DFT results

Q: What does r2SCAN meta-GGA give for ScRh6P4 (P-6)?
A: The Sc 3d electron count per atom (filled states) is 1.8, the centre of gravity of the occupied Sc 3d states with respect to the Fermi energy is -2.98 eV, the Rh 4d electron count per atom (filled states) is 8.2, the centre of gravity of the occupied Rh 4d states with respect to the Fermi energy is -3.39 eV, the P 3p electron count per atom (filled states) is 3.4 and the centre of gravity of the occupied P 3p states with respect to the Fermi energy is -5.47 eV.

Task: estimate the r2SCAN meta-GGA result for Na3Sr(O2)4 (Fmmm).
Answer: O 2p electron count per atom (filled states) 4.4 and centre of gravity of the occupied O 2p states with respect to the Fermi energy -4.22 eV

Task: estimate the r2SCAN meta-GGA result for GdHg (Pm-3m).
Answer: Gd 5d electron count per atom (filled states) 2.5, centre of gravity of the occupied Gd 5d states with respect to the Fermi energy -1.73 eV, Gd 4f electron count per atom (filled states) 7.0, centre of gravity of the occupied Gd 4f states with respect to the Fermi energy -5.70 eV, Hg 5d electron count per atom (filled states) 9.8 and centre of gravity of the occupied Hg 5d states with respect to the Fermi energy -7.62 eV

Task: estimate the r2SCAN meta-GGA result for Sc6GeTe5 (C2/m).
Answer: Te 5s electron count per atom (filled states) 1.7, centre of gravity of the occupied Te 5s states with respect to the Fermi energy -12.63 eV, Te 5p electron count per atom (filled states) 4.7 and centre of gravity of the occupied Te 5p states with respect to the Fermi energy -4.28 eV